Calculated properties

formula & symmetry & system & functional & remark & result \\
\hline
Sc4GeSe3 & I4/mmm & neutral interstitial N atom (N_i), 32-atom host supercell & DFT (PBEsol) & - & density of states within about 0.4 eV of the Fermi level 0.374 states/eV per atom \\
Al4InSb5 & I-4 & (100) slab, 4.9 Å thick film & DFT (PBEsol) & - & surface energy 0.9 J/m2 \\
GaAuMg2Sr & I4mm & - & DFT (LDA) & doubtful: it includes the strain energy of another functional's geometry & formation energy -0.5 eV/atom \\
LaS2 & Pnma & O substituting for S (site 2 of 3), 1 in 32 & r²SCAN+D3(BJ)-ATM & - & computed widest gap near the Fermi level 0.876 eV; computed gap between filled and empty levels 0.876 eV \\
AlLa2Si & Amm2 & - & r²SCAN+SOC & - & density of states within about 0.4 eV of the Fermi level 0.797 states/eV per atom \\
Cu2NiSr & R3m & (11-20) slab, 4.1 Å thick film & MS1 & doubtful: it includes the strain energy of another functional's geometry & surface energy 1.1 J/m2 \\
In4N2PAs & P1 & S-for-N substitution (S_N) (site 1 of 2), 1 out of 8 & hybrid DFT (HSE06) & - & density of states within about 0.4 eV of the Fermi level 0.065 states/eV per atom \\
SrAgZnSi2 & I-4m2 & - & MACE-MPA-0 (machine-learned potential) & - & bulk modulus 62 GPa \\
SrH2S2 & P-3m1 & isolated sheet, 1 ML & BEEF-vdW & - & mean electron effective mass 0.57 m_e \\
SnZnPdIr & I-4m2 & (100) slab, 12.4 Å thick film & r²SCAN+SOC & doubtful: it includes the strain energy of another functional's geometry & surface energy 1.2 J/m2 \\
Na3Ba3SbBi2 & P-62m & - & hybrid DFT (HSE06) & - & mean electron effective mass 0.12 m_e \\
Al5Ir & I4/mcm & - & HSEsol & - & density of states within about 0.4 eV of the Fermi level 0.226 states/eV per atom \\
dicobalt boride (Co2B) & I4/mcm & Sb-for-Co substitution (Sb_Co), 1 out of 16 & DFT (r2SCAN) & - & substitution energy 3.0 eV \\
Cu4Au & C2/m & neutral Au-on-Cu antisite (Au_Cu), 30-atom host supercell & vdW-DF-cx & - & density of states within about 0.4 eV of the Fermi level 0.275 states/eV per atom \\
VNb4C5 & C2/m & (110) slab, 11.8 Å thick film & DFT (PBEsol) & - & computed band gap 0.0 eV \\
Ag2RbCl3 & Immm & - & DFT (r2SCAN) & - & mean electron effective mass 0.38 m_e \\
Fe4CaSr3O12 & Amm2 & Ba-for-Sr substitution (Ba_Sr) (site 3 of 3), 1 out of 6 & DFT (PBEsol) & - & substitution energy 0.6 eV \\
W3HfC4 & P-1 & Nb-for-W substitution (Nb_W) (site 2 of 2), 1 out of 12 & hybrid DFT (HSE06) & doubtful: the cells may differ in a second way, such as a distortion that only some of them made, so their differences needn't come from the stated change & density of states within about 0.4 eV of the Fermi level 0.228 states/eV per atom \\
CoTeO3 & Pnma & - & MACE-MPA-0 (machine-learned potential) & not the ground state & bulk modulus 93 GPa \\
ZrSnTe4 & Imma & (110) surface, 8.4 Å film & r²SCAN+SOC & doubtful: it includes the strain energy of another functional's geometry & surface energy 0.2 J/m2 \\
Pt12Mg3Ge & P4/mmm & Cd-for-Mg substitution (Cd_Mg) (site 1 of 2), 1 out of 6 & HISS & - & density of states within about 0.4 eV of the Fermi level 0.530 states/eV per atom \\
CuTi3Hf3Te2 & P-62m & - & PET-OMAD-S (machine-learned potential) & - & volume 19 Å³/atom \\
CuK4P2 & R-3m & - & DFT (PBEsol) & - & density of states within about 0.4 eV of the Fermi level 0.532 states/eV per atom; spin polarisation near the Fermi level -26.27 %; largest spin moment on one atom 0.155 μB \\
NbTaTi2C4 & Pmmm & neutral missing C atom (v_C) (next to 2 Ta and 4 Ti), 32-atom host supercell & r²SCAN+SOC & - & density of states within about 0.4 eV of the Fermi level 0.293 states/eV per atom \\